Relaxed structures from a DFT study of the etch step CCl4(g) → CCl3 (on 2 Ga) + Cl (on 1 Ga), where the CCl3 is held only through its Cl, with no bond from its C to the surface (CCl4 breaking its C-Cl bond) on bare GaN(10-10)

They can include metastable forms, forms that only their symmetry keeps from distorting, and reference structures, such as a clean host or a free molecule. Many lattices were held, and may come from another functional. Learned potentials proposed many of the starting structures, and made any amorphous part.

A slab (1 C, 4 Cl, 48 Ga and 48 N atoms), relaxed in r2SCAN+rVV10 with the first 48 atoms held:
101
Lattice="10.8451 0 0 -4.9375 9.0948 0 0 0 27.5" pbc="T T F"
N 8.517 0.959 6
N 0.464 2.475 6
N 3.256 3.991 6
N 6.048 5.507 6
N -2.005 7.022 6
N 0.787 8.538 6
Ga 1.319 0.9 6.248
Ga 4.111 2.416 6.248
Ga 6.903 3.932 6.249
Ga -1.15 5.448 6.248
Ga 1.642 6.963 6.248
Ga 4.434 8.479 6.248
Ga 6.825 0.746 6.797
Ga -1.228 2.262 6.797
Ga 1.564 3.777 6.797
Ga 4.356 5.293 6.797
Ga -3.697 6.809 6.797
Ga -0.904 8.325 6.797
N 3.105 0.939 6.881
N 5.897 2.455 6.882
N -2.155 3.97 6.882
N 0.637 5.486 6.881
N 3.429 7.002 6.881
N -4.624 8.518 6.881
N 7.118 0.207 8.729
N -0.935 1.723 8.729
N 1.857 3.238 8.729
N 4.649 4.754 8.729
N -3.404 6.27 8.729
N -0.612 7.786 8.729
Ga -0.011 0.02 8.779
Ga 2.781 1.536 8.779
Ga 5.574 3.052 8.779
Ga -2.48 4.567 8.779
Ga 0.313 6.083 8.779
Ga 3.105 7.599 8.779
N 1.699 0.199 9.649
Ga 8.215 1.515 9.622
N 4.491 1.715 9.649
Ga 0.163 3.03 9.622
N 7.283 3.232 9.65
Ga 2.955 4.546 9.622
N -0.77 4.747 9.649
Ga 5.747 6.062 9.622
N 2.023 6.262 9.649
Ga -2.306 7.577 9.622
N 4.815 7.778 9.649
Ga 0.486 9.093 9.622
Ga 1.398 0.755 11.513
N 8.517 0.958 11.484
Ga 4.188 2.274 11.511
N 0.465 2.473 11.482
Ga 6.978 3.79 11.512
N 3.258 3.991 11.483
Ga -1.073 5.308 11.509
N 6.05 5.508 11.482
Ga 1.719 6.825 11.51
N -2.004 7.021 11.48
Ga 4.512 8.335 11.513
N 0.784 8.538 11.482
Ga 6.803 0.779 12.353
N 3.091 0.97 12.409
Ga -1.244 2.292 12.354
N 5.882 2.484 12.412
Ga 1.548 3.809 12.352
N -2.168 3.996 12.408
Ga 4.341 5.33 12.353
N 0.623 5.511 12.407
Ga -3.71 6.845 12.362
N 3.412 7.03 12.412
Ga -0.929 8.358 12.362
N -4.641 8.546 12.409
N -3.394 6.252 14.239
N -0.599 7.767 14.239
N 7.129 0.186 14.252
Ga 2.794 1.495 14.345
N -0.918 1.703 14.255
Ga 5.587 3.023 14.346
N 1.866 3.215 14.255
Ga 8.367 4.543 14.325
N 4.663 4.734 14.252
Ga 0.336 6.068 14.325
Ga 3.12 7.572 14.345
Ga -4.918 9.084 14.343
Ga 5.338 0.146 14.889
Ga 8.135 1.664 14.885
Ga 0.081 3.183 14.889
Ga 2.875 4.695 14.886
Ga 5.67 6.217 14.886
Ga -2.367 7.693 14.972
N -0.78 4.768 15.147
N 1.702 0.196 15.153
N 4.485 1.727 15.161
N 7.281 3.241 15.154
N 2.018 6.27 15.156
N 4.809 7.792 15.157
Cl -1.67 6.418 17.172
Cl 3.427 0.066 18.16
Cl -4.058 7.772 18.163
C -2.322 7.619 18.407
Cl -1.968 6.973 20.007

A slab (1 C, 4 Cl, 48 Ga and 48 N atoms), relaxed in r2SCAN+rVV10 with the first 48 atoms held:
101
Lattice="10.8451 0 0 -4.9375 9.0948 0 0 0 27.5" pbc="T T F"
N 8.517 0.959 6
N 0.464 2.475 6
N 3.256 3.991 6
N 6.048 5.507 6
N -2.005 7.022 6
N 0.787 8.538 6
Ga 1.319 0.9 6.248
Ga 4.111 2.416 6.248
Ga 6.903 3.932 6.249
Ga -1.15 5.448 6.248
Ga 1.642 6.963 6.248
Ga 4.434 8.479 6.248
Ga 6.825 0.746 6.797
Ga -1.228 2.262 6.797
Ga 1.564 3.777 6.797
Ga 4.356 5.293 6.797
Ga -3.697 6.809 6.797
Ga -0.904 8.325 6.797
N 3.105 0.939 6.881
N 5.897 2.455 6.882
N -2.155 3.97 6.882
N 0.637 5.486 6.881
N 3.429 7.002 6.881
N -4.624 8.518 6.881
N 7.118 0.207 8.729
N -0.935 1.723 8.729
N 1.857 3.238 8.729
N 4.649 4.754 8.729
N -3.404 6.27 8.729
N -0.612 7.786 8.729
Ga -0.011 0.02 8.779
Ga 2.781 1.536 8.779
Ga 5.574 3.052 8.779
Ga -2.48 4.567 8.779
Ga 0.313 6.083 8.779
Ga 3.105 7.599 8.779
N 1.699 0.199 9.649
Ga 8.215 1.515 9.622
N 4.491 1.715 9.649
Ga 0.163 3.03 9.622
N 7.283 3.232 9.65
Ga 2.955 4.546 9.622
N -0.77 4.747 9.649
Ga 5.747 6.062 9.622
N 2.023 6.262 9.649
Ga -2.306 7.577 9.622
N 4.815 7.778 9.649
Ga 0.486 9.093 9.622
Ga 1.394 0.764 11.499
N 8.517 0.955 11.482
Ga 4.198 2.278 11.503
N 0.464 2.476 11.483
Ga 6.978 3.792 11.513
N 3.261 3.99 11.482
Ga -1.072 5.304 11.513
N 6.053 5.513 11.485
Ga 1.717 6.828 11.511
N -2.002 7.02 11.476
Ga 4.503 8.333 11.504
N 0.782 8.541 11.486
Ga 1.545 3.821 12.349
Ga 6.808 0.777 12.365
N 3.092 0.957 12.393
Ga 9.594 2.296 12.359
N 5.882 2.48 12.414
N 8.672 3.996 12.402
Ga 4.345 5.329 12.356
N 0.625 5.519 12.405
Ga -3.69 6.836 12.383
N 3.414 7.03 12.413
Ga -0.926 8.332 12.384
N -4.632 8.541 12.395
N 9.914 1.696 14.243
N 1.879 3.219 14.241
N -3.38 6.258 14.248
N 7.131 0.184 14.263
Ga 2.855 1.555 14.267
Ga 5.6 3.023 14.35
Ga 8.377 4.538 14.335
N 4.664 4.729 14.253
Ga 0.326 6.057 14.345
Ga 3.117 7.566 14.349
N -0.613 7.761 14.253
Ga 5.84 9.066 14.273
N 1.732 0.142 14.889
Ga 5.338 0.126 14.896
Ga 8.135 1.657 14.938
Ga 0.091 3.166 14.897
Ga 2.878 4.699 14.889
Ga 5.692 6.196 14.893
N -0.77 4.743 15.12
N 4.492 1.718 15.163
N 7.279 3.246 15.158
N 2.019 6.269 15.159
Ga -2.301 7.564 15.184
N 4.816 7.771 15.156
Cl -2.16 7.302 17.338
Cl 0.535 2.21 17.487
Cl 8.747 0.982 17.578
C -1.174 2.432 17.633
Cl -1.74 3.738 18.514

A slab (1 C, 4 Cl, 48 Ga and 48 N atoms), relaxed in r2SCAN+rVV10 with the first 48 atoms held:
101
Lattice="10.8451 0 0 -4.9375 9.0948 0 0 0 27.5" pbc="T T F"
N 8.517 0.959 6
N 0.464 2.475 6
N 3.256 3.991 6
N 6.048 5.507 6
N -2.005 7.022 6
N 0.787 8.538 6
Ga 1.319 0.9 6.248
Ga 4.111 2.416 6.248
Ga 6.903 3.932 6.249
Ga -1.15 5.448 6.248
Ga 1.642 6.963 6.248
Ga 4.434 8.479 6.248
Ga 6.825 0.746 6.797
Ga -1.228 2.262 6.797
Ga 1.564 3.777 6.797
Ga 4.356 5.293 6.797
Ga -3.697 6.809 6.797
Ga -0.904 8.325 6.797
N 3.105 0.939 6.881
N 5.897 2.455 6.882
N -2.155 3.97 6.882
N 0.637 5.486 6.881
N 3.429 7.002 6.881
N -4.624 8.518 6.881
N 7.118 0.207 8.729
N -0.935 1.723 8.729
N 1.857 3.238 8.729
N 4.649 4.754 8.729
N -3.404 6.27 8.729
N -0.612 7.786 8.729
Ga -0.011 0.02 8.779
Ga 2.781 1.536 8.779
Ga 5.574 3.052 8.779
Ga -2.48 4.567 8.779
Ga 0.313 6.083 8.779
Ga 3.105 7.599 8.779
N 1.699 0.199 9.649
Ga 8.215 1.515 9.622
N 4.491 1.715 9.649
Ga 0.163 3.03 9.622
N 7.283 3.232 9.65
Ga 2.955 4.546 9.622
N -0.77 4.747 9.649
Ga 5.747 6.062 9.622
N 2.023 6.262 9.649
Ga -2.306 7.577 9.622
N 4.815 7.778 9.649
Ga 0.486 9.093 9.622
Ga 1.398 0.754 11.513
N 8.517 0.957 11.482
Ga 4.19 2.272 11.512
N 0.465 2.472 11.484
Ga 6.983 3.787 11.514
N 3.258 3.989 11.482
Ga -1.072 5.305 11.512
N 6.051 5.505 11.484
Ga 1.719 6.822 11.509
N -2.002 7.022 11.481
Ga 4.513 8.337 11.512
N 0.789 8.537 11.479
Ga 6.804 0.778 12.36
N 3.09 0.967 12.409
Ga 9.6 2.291 12.357
N 5.884 2.483 12.409
Ga 1.549 3.806 12.355
N -2.167 3.997 12.413
Ga 4.342 5.322 12.354
N 0.626 5.51 12.408
Ga -3.71 6.841 12.357
N 3.415 7.025 12.408
Ga -0.918 8.362 12.36
N -4.639 8.543 12.412
N 7.132 0.186 14.238
N -0.601 7.762 14.237
Ga 2.813 1.5 14.345
N 9.922 1.698 14.255
Ga 5.587 3.005 14.345
N 1.875 3.215 14.258
Ga 8.381 4.537 14.345
N 4.659 4.727 14.257
Ga 0.315 6.052 14.326
N -3.389 6.247 14.255
Ga 3.129 7.58 14.326
Ga -4.93 9.085 14.344
Ga 8.131 1.659 14.891
Ga 0.083 3.176 14.89
Ga 2.875 4.694 14.893
Ga 5.668 6.208 14.889
Ga -2.381 7.728 14.891
Ga 5.364 0.108 14.968
N 2.013 6.28 15.148
N 1.695 0.209 15.159
N 4.497 1.706 15.153
N 7.278 3.24 15.16
N -0.772 4.753 15.157
N 4.811 7.784 15.156
Cl 1.112 7.93 17.174
Cl 3.654 0.195 18.142
Cl 6.202 1.581 18.153
C 5.388 0.041 18.4
Cl 0.791 8.496 20.005

A slab (1 C, 4 Cl, 48 Ga and 48 N atoms), relaxed in r2SCAN+rVV10 with the first 48 atoms held:
101
Lattice="10.8451 0 0 -4.9375 9.0948 0 0 0 27.5" pbc="T T F"
N 8.517 0.959 6
N 0.464 2.475 6
N 3.256 3.991 6
N 6.048 5.507 6
N -2.005 7.022 6
N 0.787 8.538 6
Ga 1.319 0.9 6.248
Ga 4.111 2.416 6.248
Ga 6.903 3.932 6.249
Ga -1.15 5.448 6.248
Ga 1.642 6.963 6.248
Ga 4.434 8.479 6.248
Ga 6.825 0.746 6.797
Ga -1.228 2.262 6.797
Ga 1.564 3.777 6.797
Ga 4.356 5.293 6.797
Ga -3.697 6.809 6.797
Ga -0.904 8.325 6.797
N 3.105 0.939 6.881
N 5.897 2.455 6.882
N -2.155 3.97 6.882
N 0.637 5.486 6.881
N 3.429 7.002 6.881
N -4.624 8.518 6.881
N 7.118 0.207 8.729
N -0.935 1.723 8.729
N 1.857 3.238 8.729
N 4.649 4.754 8.729
N -3.404 6.27 8.729
N -0.612 7.786 8.729
Ga -0.011 0.02 8.779
Ga 2.781 1.536 8.779
Ga 5.574 3.052 8.779
Ga -2.48 4.567 8.779
Ga 0.313 6.083 8.779
Ga 3.105 7.599 8.779
N 1.699 0.199 9.649
Ga 8.215 1.515 9.622
N 4.491 1.715 9.649
Ga 0.163 3.03 9.622
N 7.283 3.232 9.65
Ga 2.955 4.546 9.622
N -0.77 4.747 9.649
Ga 5.747 6.062 9.622
N 2.023 6.262 9.649
Ga -2.306 7.577 9.622
N 4.815 7.778 9.649
Ga 0.486 9.093 9.622
Ga 1.399 0.754 11.513
N 8.517 0.955 11.481
Ga 4.186 2.272 11.511
N 0.467 2.473 11.483
Ga 6.978 3.79 11.51
N 3.26 3.991 11.484
Ga -1.071 5.305 11.512
N 6.051 5.507 11.484
Ga 1.718 6.822 11.512
N -2.003 7.019 11.48
Ga 4.513 8.332 11.512
N 0.783 8.535 11.484
Ga 6.805 0.776 12.35
N 3.093 0.965 12.41
Ga -1.244 2.29 12.351
N 5.883 2.48 12.41
Ga 1.549 3.812 12.353
N 8.674 3.993 12.406
Ga 4.344 5.328 12.36
N 0.622 5.513 12.411
Ga -3.708 6.842 12.364
N 3.412 7.027 12.411
Ga -0.929 8.351 12.366
N 6.206 8.543 12.404
N 7.133 0.18 14.25
N 9.921 1.694 14.246
N 1.875 3.214 14.249
N -3.383 6.254 14.243
Ga 2.792 1.497 14.343
Ga 5.581 3.015 14.336
Ga -2.462 4.543 14.326
N 4.668 4.731 14.259
Ga 0.327 6.051 14.345
Ga 3.126 7.563 14.343
N -0.605 7.759 14.26
Ga -4.928 9.077 14.334
Ga 5.344 0.141 14.884
Ga 8.139 1.655 14.881
Ga 0.086 3.17 14.879
Ga 2.878 4.693 14.891
Ga 5.683 6.203 14.919
Ga -2.383 7.716 14.961
N 7.277 3.233 15.147
N -0.774 4.741 15.146
N 1.686 0.212 15.155
N 4.487 1.716 15.156
N 2.017 6.268 15.16
N 4.812 7.783 15.154
Cl 7.128 5.014 17.332
Cl -1.731 7.107 17.577
C -3.257 6.443 18.306
Cl 6.34 7.661 18.259
Cl -2.889 5.953 19.956

A slab (1 C, 4 Cl, 48 Ga and 48 N atoms), relaxed in r2SCAN+rVV10 with the first 48 atoms held:
101
Lattice="10.8451 0 0 -4.9375 9.0948 0 0 0 27.5" pbc="T T F"
N 8.517 0.959 6
N 0.464 2.475 6
N 3.256 3.991 6
N 6.048 5.507 6
N -2.005 7.022 6
N 0.787 8.538 6
Ga 1.319 0.9 6.248
Ga 4.111 2.416 6.248
Ga 6.903 3.932 6.249
Ga -1.15 5.448 6.248
Ga 1.642 6.963 6.248
Ga 4.434 8.479 6.248
Ga 6.825 0.746 6.797
Ga -1.228 2.262 6.797
Ga 1.564 3.777 6.797
Ga 4.356 5.293 6.797
Ga -3.697 6.809 6.797
Ga -0.904 8.325 6.797
N 3.105 0.939 6.881
N 5.897 2.455 6.882
N -2.155 3.97 6.882
N 0.637 5.486 6.881
N 3.429 7.002 6.881
N -4.624 8.518 6.881
N 7.118 0.207 8.729
N -0.935 1.723 8.729
N 1.857 3.238 8.729
N 4.649 4.754 8.729
N -3.404 6.27 8.729
N -0.612 7.786 8.729
Ga -0.011 0.02 8.779
Ga 2.781 1.536 8.779
Ga 5.574 3.052 8.779
Ga -2.48 4.567 8.779
Ga 0.313 6.083 8.779
Ga 3.105 7.599 8.779
N 1.699 0.199 9.649
Ga 8.215 1.515 9.622
N 4.491 1.715 9.649
Ga 0.163 3.03 9.622
N 7.283 3.232 9.65
Ga 2.955 4.546 9.622
N -0.77 4.747 9.649
Ga 5.747 6.062 9.622
N 2.023 6.262 9.649
Ga -2.306 7.577 9.622
N 4.815 7.778 9.649
Ga 0.486 9.093 9.622
Ga 1.396 0.755 11.512
N 8.514 0.955 11.482
Ga 4.187 2.273 11.511
N 0.463 2.473 11.482
Ga 6.975 3.789 11.511
N 3.257 3.99 11.482
Ga -1.074 5.305 11.512
N 6.048 5.507 11.483
Ga 1.717 6.825 11.509
N -2.006 7.02 11.482
Ga 4.51 8.333 11.513
N 0.782 8.537 11.483
Ga 9.596 2.294 12.35
Ga 1.545 3.814 12.349
Ga 6.802 0.778 12.352
N 3.09 0.966 12.407
N 5.88 2.483 12.414
N 8.67 3.996 12.405
Ga 4.338 5.328 12.353
N 0.623 5.516 12.406
Ga -3.712 6.842 12.362
N 3.41 7.029 12.414
Ga -0.929 8.354 12.363
N 6.204 8.543 12.406
N 9.915 1.698 14.244
N 1.868 3.217 14.244
N 7.124 0.182 14.252
Ga 2.792 1.505 14.336
Ga 5.583 3.021 14.347
Ga 8.372 4.54 14.331
N 4.66 4.732 14.253
Ga 0.327 6.058 14.336
N -3.394 6.25 14.252
Ga 3.116 7.569 14.347
N -0.607 7.762 14.254
Ga -4.934 9.087 14.333
Ga 5.334 0.145 14.889
Ga 8.129 1.663 14.881
Ga 0.079 3.174 14.874
Ga 2.871 4.694 14.885
Ga 5.665 6.214 14.887
Ga -2.384 7.712 14.947
N 1.685 0.218 15.14
N -0.776 4.75 15.123
N 4.48 1.723 15.157
N 7.276 3.24 15.161
N 2.014 6.269 15.165
N 4.808 7.79 15.153
Cl -2.383 7.693 17.52
Cl -2.518 4.825 17.959
Cl 0.05 6.185 18.023
C -1.65 6.27 18.439
Cl -1.865 6.599 20.159
